DFT results

Task: estimate the r2SCAN result for TbCuB5O10 (space group Ibam).
Answer: rms displacement at 298 K (B, a) 0.085 Å, rms displacement at 298 K (B, b) 0.070 Å, rms displacement at 298 K (B, c) 0.063 Å, rms displacement at 298 K (O, a) 0.109 Å, rms displacement at 298 K (O, b) 0.081 Å and rms displacement at 298 K (O, c) 0.071 Å